First-principles data

- Pd2Ni3 in Pm: DFT-HSE06 (remark: doubtful: it includes the strain energy of another functional's geometry) ΔE$_f$ -0.2 eV per atom